Simulation summary

MoTiS4 (#164), +1.5% (0001) biaxial strain
functional: PBE+D3(BJ)
remark: doubtful: the average over energy may be far from the value at the Fermi level itself, and can even change the other way
near-Fermi-level density of states (DOS, window half-width ≈ 0.4 eV): 0.220 states/eV per atom

Mo3Si5C8 (#156), +2% (10-10) biaxial strain
functional: LDA
near-Fermi-level density of states (DOS, window half-width ≈ 0.4 eV): 0.394 states/eV per atom
strain energy per atom: 10.96 meV per atom
average in-plane normal stress (+ tensile, − compressive): 8.776 GPa

Mg2NiCd2Zn (F222), +2% uniaxial strain along [100]
functional: r²SCAN
near-Fermi-level density of states (DOS, window half-width ≈ 0.4 eV): 0.284 states/eV per atom
strain energy per atom: 0.987 meV per atom
σ_uniaxial (tensile > 0): 1.266 GPa

Ti8Al4CN3 (#10), +3% (001) biaxial strain
functional: PBE
remark: doubtful: the average over energy may be far from the value at the Fermi level itself, and can even change the other way
near-Fermi-level density of states (DOS, window half-width ≈ 0.4 eV): 0.459 states/eV per atom

Ti3C2Ge (P63/mmc), +1.5% biaxial strain in the (0001) plane
functional: AM05
near-Fermi-level density of states (DOS, window half-width ≈ 0.4 eV): 0.308 states/eV per atom
strain energy per atom: 6.704 meV per atom
average in-plane normal stress (+ tensile, − compressive): 6.009 GPa

ordered Ti0.5Zr0.5S2 (#166), at p = 10 GPa
functional: PBEsol
near-Fermi-level density of states (DOS, window half-width ≈ 0.4 eV): 0.394 states/eV per atom

α-Sr2CrO4 (#139)
functional: vdW-DF
remark: not the ground state; doubtful
near-Fermi-level density of states (DOS, window half-width ≈ 0.4 eV): 0.501 states/eV per atom

Pt8Ge3Si (Pmm2)
functional: AM05
near-Fermi-level density of states (DOS, window half-width ≈ 0.4 eV): 0.388 states/eV per atom

CaCdZn10 (#191)
functional: PBE
remark: doubtful
near-Fermi-level density of states (DOS, window half-width ≈ 0.4 eV): 0.367 states/eV per atom

Mo3ReS8 (Pmm2)
functional: r²SCAN
near-Fermi-level density of states (DOS, window half-width ≈ 0.4 eV): 0.256 states/eV per atom

ZrNb5CN5 (#99)
functional: r²SCAN
near-Fermi-level density of states (DOS, window half-width ≈ 0.4 eV): 0.430 states/eV per atom

Hf6CN5 (P-3m1)
functional: PBE
near-Fermi-level density of states (DOS, window half-width ≈ 0.4 eV): 0.280 states/eV per atom